Cs2Se (P63/mmc) by DFT (PBEsol) → enthalpy of formation -1.05 eV/atom
Cs2AuGaCl6 (No. 225) by DFT (PBE) → enthalpy of formation -1.29 eV/atom
VWO5 (No. 31), ferromagnetic order by DFT (r2SCAN) (remark: doubtful: it includes the strain energy of another functional's geometry) → enthalpy of formation -2.36 eV/atom
LuGa3O6 (R3) by MACE-MPA-0+D3(BJ) (machine-learned potential) → enthalpy of formation -2.50 eV/atom
RhCo3 (No. 187) by DFT (PBE) → enthalpy of formation 0.05 eV/atom
GaInBN3 (Amm2) by DFT (PBEsol) (remark: doubtful: it includes the strain energy of another functional's geometry) → enthalpy of formation 0.02 eV/atom
Li8SnO6 (No. 185) by MACE-MPA-0 (machine-learned potential) → enthalpy of formation -1.93 eV/atom
TaRe2SnSe3S5 (P3m1) by PBE+D3(BJ) → enthalpy of formation -0.41 eV/atom
Ga3AlIn2N6 (P31m) by DFT (PBEsol) → enthalpy of formation -0.50 eV/atom
Hf4ZrSe10 (P-3m1) by PBE+D3(BJ) → enthalpy of formation -1.34 eV/atom
NbMoTe4 (No. 187) by MACE-MPA-0 (machine-learned potential) (remark: doubtful: it includes the strain energy of another functional's geometry) → enthalpy of formation -0.38 eV/atom
TiWCN (No. 160) by rev-vdW-DF2 → enthalpy of formation -0.79 eV/atom